DFT results

Task: estimate the transition-state theory on HSE06-D3(BJ)//r2SCAN+rVV10 result for the reaction C4H12NSi* + H2 → C4H13NSi + H* at a full inhibitor layer of bis(dimethylamino)dimethylsilane (bound by SiMe2(NMe2)2 + H* → SiC4H12N* + C2H7N; 1.8 per nm²) on amorphous Al2O3 with 7.2×10¹⁴ OH/cm² (10 Pa gas pressure, 1.11 nm² cell) (remark: r2SCAN+rVV10 missed its lab check on layers' densities and losses; one patch of a glass that a learned potential made; the slab has a lower form; with estimated vibrations).
Answer: log10 of the net rate per site in s⁻¹ at 150 °C, ignoring competing reactions -25.3, log10 of the net rate per site in s⁻¹ at 250 °C, ignoring competing reactions -19.7, log10 of the net rate per site in s⁻¹ at 350 °C, ignoring competing reactions -15.9 and log10 of the net rate per site in s⁻¹ at 450 °C, ignoring competing reactions -13.1

Task: estimate the transition-state theory on rev-vdW-DF2//r2SCAN+rVV10 result for the reaction [C6H6N]* + Hf(OtBu)4 → OtBu* + [C6H6N]Hf(OtBu)3 (Hf(OtBu)4 = tetrakis(tert-butoxo)hafnium) at a full inhibitor layer of aniline (bound by aniline → C6H6N* + ½ H2; 5.4 per nm²) on Cu(111) (clean surface) (10 Pa gas pressure, 1.48 nm² cell) (remark: not checked against measurements; a surface atom is drawn up, over an unknown barrier; an inhibitor lifts off the surface, over an unknown barrier; an unconfirmed saddle; with estimated vibrations).
Answer: log10 of the net rate per site in s⁻¹ at 150 °C, ignoring competing reactions -23.6, log10 of the net rate per site in s⁻¹ at 250 °C, ignoring competing reactions -19.3 and log10 of the net rate per site in s⁻¹ at 350 °C, ignoring competing reactions -16.9

Task: estimate the transition-state theory on optB88-vdW//r2SCAN+rVV10 result for the reaction O-H* + SiH3(nBu) → O-SiH2(nBu)* + H2 (SiH3(nBu) = butylsilane) on amorphous SiO2 with 4.1×10¹⁴ OH/cm² (10 Pa gas pressure, 1.45 nm² cell) (remark: r2SCAN+rVV10 missed its lab check on sticking probabilities; one patch of a glass that a learned potential made; the slab has a lower form).
Answer: log10 of the net rate per site in s⁻¹ at 150 °C, ignoring competing reactions -8.1, log10 of the net rate per site in s⁻¹ at 250 °C, ignoring competing reactions -7.0, log10 of the net rate per site in s⁻¹ at 350 °C, ignoring competing reactions -6.1 and log10 of the net rate per site in s⁻¹ at 450 °C, ignoring competing reactions -5.5

Task: estimate the transition-state theory on optB88-vdW//r2SCAN+rVV10 result for the reaction Mo(PhEt)2 → C16H19Mo* + H* (by C-H scission; Mo(PhEt)2 = bis(ethylbenzene)molybdenum) at a full inhibitor layer of pyridine (bound by pyridine → C5H4N* + ½ H2; 4.7 per nm²), less one molecule per cell, on W(110) (clean surface) (10 Pa gas pressure, 1.48 nm² cell) (remark: not checked against measurements; a spectator ligand has slipped on or left its metal; a structure isn't fully relaxed; assumes that the H is carried off; other bonds change too; the inhibitors move aside, over an unknown barrier; with estimated vibrations).
Answer: log10 of the net rate per site in s⁻¹ at 150 °C, ignoring competing reactions -0.2, log10 of the net rate per site in s⁻¹ at 250 °C, ignoring competing reactions -0.6 and log10 of the net rate per site in s⁻¹ at 350 °C, ignoring competing reactions -0.9

Q: What does transition-state theory on rev-vdW-DF2//r2SCAN+rVV10 give for the reaction BuNH2 → C4H10N* + H* (by C-H scission, with the H going to the surface's N; BuNH2 = butylamine) on TiN(100) (clean surface) (10 Pa gas pressure, 1.16 nm² cell) (remark: this method missed its lab check on sticking probabilities; the product can fall back, so it assumes a further step that takes 1 s; with estimated vibrations)?
A: The log10 of the net rate per site in s⁻¹ at 150 °C, ignoring competing reactions is -15.1, the log10 of the net rate per site in s⁻¹ at 250 °C, ignoring competing reactions is -14.8, the log10 of the net rate per site in s⁻¹ at 350 °C, ignoring competing reactions is -14.6 and the log10 of the net rate per site in s⁻¹ at 450 °C, ignoring competing reactions is -14.5.

Q: What does transition-state theory on r2SCAN+rVV10 give for the reaction O-H* + HfCl4 → O-HfCl3* + HCl at a full inhibitor layer of acetylacetone (enol) (bound by Hacac + OH* → C5H7O2* + H2O; 3.1 per nm²) on amorphous Ta2O5 with 4.7×10¹⁴ OH/cm² (10 Pa gas pressure, 1.27 nm² cell) (remark: not checked against measurements; one patch of a glass that a learned potential made; the slab has a lower form; with estimated vibrations)?
A: The log10 of the net rate per site in s⁻¹ at 150 °C, ignoring competing reactions is 3.9, the log10 of the net rate per site in s⁻¹ at 250 °C, ignoring competing reactions is 4.1 and the log10 of the net rate per site in s⁻¹ at 350 °C, ignoring competing reactions is 4.1.

Q: What does transition-state theory on r2SCAN+rVV10 give for the reaction O-H* + Si(nPr)(OMe)3 → O-Si(nPr)(OMe)2* + MeOH (Si(nPr)(OMe)3 = trimethoxy(propyl)silane) on native oxide of molybdenum, modeled as amorphous MoO3 with 4.1 OH per nm² (10 Pa gas pressure, 1.46 nm² cell) (remark: this method missed its lab check on sticking probabilities; a lower path may exist; one patch of a glass that a learned potential made)?
A: The log10 of the net rate per site in s⁻¹ at 150 °C, ignoring competing reactions is -3.2, the log10 of the net rate per site in s⁻¹ at 250 °C, ignoring competing reactions is -3.3, the log10 of the net rate per site in s⁻¹ at 350 °C, ignoring competing reactions is -3.4 and the log10 of the net rate per site in s⁻¹ at 450 °C, ignoring competing reactions is -3.4.

Task: estimate the transition-state theory on HSE06-D3(BJ)//r2SCAN+rVV10 result for the reaction N-H* + Ru(tmm)(CO)3 → N-Ru(CO)3(tmm·H)* (Ru(tmm)(CO)3 = tricarbonyl(trimethylenemethane)ruthenium) at a full inhibitor layer of CF3COOH (bound by CF3COOH + NH2* → C2O2F3* + NH3; 3.4 per nm²) on amorphous Si3N4 with 4.3×10¹⁴ cm⁻² NH2 and 4.3×10¹⁴ cm⁻² NH (10 Pa gas pressure, 1.16 nm² cell) (remark: not checked against measurements; from a constrained structure, not a true saddle; its edge-sharing tetrahedra may be unusually reactive; one patch of a glass that a learned potential made; the product can fall back, so it assumes a further step that takes 1 s; the slab has a lower form; the true top may be higher; with estimated vibrations).
Answer: log10 of the net rate per site in s⁻¹ at 150 °C, ignoring competing reactions -25.7, log10 of the net rate per site in s⁻¹ at 250 °C, ignoring competing reactions -23.4 and log10 of the net rate per site in s⁻¹ at 350 °C, ignoring competing reactions -21.8

Q: What does transition-state theory on r2SCAN+rVV10 give for the reaction O-[C4H12NSi]* + Hf(NMe2)4 → O-Hf(NMe2)3* + [C4H12NSi]NMe2* (Hf(NMe2)4 = tetrakis(dimethylamido)hafnium) at a full inhibitor layer of bis(dimethylamino)dimethylsilane (bound by SiMe2(NMe2)2 + H* → SiC4H12N* + C2H7N; 2.3 per nm²), less one molecule per cell, on hydroxylated monoclinic ZrO2(-111), with 4.5 bridging OH per nm² (1.33 nm² cell, gas at 10 Pa) (remark: not checked against measurements; an unconfirmed saddle; the product can fall back, so it assumes a further step that takes 1 s; with estimated vibrations)?
A: The log10 of the net rate per site in s⁻¹ at 150 °C, ignoring competing reactions is -32.3, the log10 of the net rate per site in s⁻¹ at 250 °C, ignoring competing reactions is -26.4 and the log10 of the net rate per site in s⁻¹ at 350 °C, ignoring competing reactions is -24.8.

Task: estimate the transition-state theory on HSE06-D3(BJ)//r2SCAN+rVV10 result for the reaction O-H* + Ru(PhEt)(Et-chd) → O-Ru(PhEt)(Et-chd·H)* (Ru(PhEt)(Et-chd) = (1-ethyl-1,4-cyclohexadiene)(ethylbenzene)ruthenium) on Cu2O(100) with 5.6 bridging OH/nm² (model of native copper oxide) (10 Pa gas pressure, 1.43 nm² cell) (remark: r2SCAN+rVV10 missed its lab check on sticking probabilities; a lower path may exist; crowded by its periodic images; the product can fall back, so it assumes a further step that takes 1 s).
Answer: log10 of the net rate per site in s⁻¹ at 150 °C, ignoring competing reactions -14.0, log10 of the net rate per site in s⁻¹ at 250 °C, ignoring competing reactions -13.9, log10 of the net rate per site in s⁻¹ at 350 °C, ignoring competing reactions -14.3 and log10 of the net rate per site in s⁻¹ at 450 °C, ignoring competing reactions -14.5

Q: What does transition-state theory on r2SCAN+rVV10 give for the reaction RuO4 → RuO3* + O* at a full inhibitor layer of 1,3-dimethylimidazol-2-ylidene (bound by IMe → C5H7N2* + ½ H2; 3.8 per nm²) on Ru(0001) (clean surface) (10 Pa gas pressure, 1.57 nm² cell) (remark: not checked against measurements; from a constrained structure, not a true saddle; the adsorbed precursor is ionized, so this holds only at about one per cell; the inhibitors move aside, over an unknown barrier; the top may be a constrained point on the way into the layer; with estimated vibrations)?
A: The log10 of the net rate per site in s⁻¹ at 150 °C, ignoring competing reactions is 4.3, the log10 of the net rate per site in s⁻¹ at 250 °C, ignoring competing reactions is 4.3 and the log10 of the net rate per site in s⁻¹ at 350 °C, ignoring competing reactions is 4.2.

Task: estimate the transition-state theory on rev-vdW-DF2//r2SCAN+rVV10 result for the reaction C4H9S* → C4H8 + SH* at a full inhibitor layer of butanethiol (bound by BuSH → C4H9S* + ½ H2; 5.9 per nm²) on Mo(110) (clean surface) (lateral cell area: 1.54 nm²) (remark: r2SCAN+rVV10 missed its lab check on layers' densities and losses; a higher saddle may lie on the way; the loss may only thin the layer; with estimated vibrations).
Answer: log10 of the net rate per site in s⁻¹ at 150 °C, ignoring competing reactions -8.1, log10 of the net rate per site in s⁻¹ at 250 °C, ignoring competing reactions -4.0, log10 of the net rate per site in s⁻¹ at 350 °C, ignoring competing reactions -1.3 and log10 of the net rate per site in s⁻¹ at 450 °C, ignoring competing reactions 0.8

Q: What does transition-state theory on ωB97M-V//r2SCAN+rVV10 give for the reaction [C6H6N]* + HfCp2Cl2 → Cl* + [C6H6N]Hf(C5H5)2Cl (HfCp2Cl2 = dichlorobis(cyclopentadienyl)hafnium) at a full inhibitor layer of aniline (bound by aniline + OH* → C6H6N* + H2O; 4.2 per nm²), less one molecule per cell, on amorphous HfO2 with 6.7×10¹⁴ OH/cm² (10 Pa gas pressure, 1.19 nm² cell) (remark: not checked against measurements; from a constrained structure, not a true saddle; one patch of a glass that a learned potential made; with estimated vibrations)?
A: The log10 of the net rate per site in s⁻¹ at 150 °C, ignoring competing reactions is -11.7, the log10 of the net rate per site in s⁻¹ at 250 °C, ignoring competing reactions is -9.6 and the log10 of the net rate per site in s⁻¹ at 350 °C, ignoring competing reactions is -8.1.

Q: What does transition-state theory on rev-vdW-DF2//r2SCAN+rVV10 give for the reaction Si-H* + MoCl5 → Si-Cl* + MoHCl4 at a full inhibitor layer of butylphosphonic acid (bound by BuPO3H2 + H* → PC4H10O3* + H2; 5.1 per nm²), less one molecule per cell, on H-passivated Si(100)-2×1 with each dimer atom bonded to one H (10 Pa gas pressure, 1.18 nm² cell) (remark: not checked against measurements; a structure isn't fully relaxed; from a constrained structure, not a true saddle; with estimated vibrations)?
A: The log10 of the net rate per site in s⁻¹ at 250 °C, ignoring competing reactions is -17.9, the log10 of the net rate per site in s⁻¹ at 400 °C, ignoring competing reactions is -14.0 and the log10 of the net rate per site in s⁻¹ at 550 °C, ignoring competing reactions is -11.5.